Computed values

When a Zn atom (bonded to 4 O; 2.97 Å from the defect) at interstitial H (charge -1; as H on metal; nearest metals Zn at 1.6 Å, Ga at 2.0 Å, Zn at 3.0 Å, Zn at 3.1 Å and In at 3.2 Å) in low-density amorphous InGaZnO4 (5.53 g/cm³) is calculated with r2SCAN meta-GGA (remark: not checked against measurements; a learned potential made the glass; usually not the lowest form at this charge; without the cell's charged background, about 0.2 eV higher per unit of positive charge; with the core hole its sign may differ), the initial-state Zn 1s core-level binding energy shift relative to the Zn average in the defect-free film is -0.30 eV and the Zn 1s BE shift (initial state only, same atom, defective minus pristine) is 0.01 eV.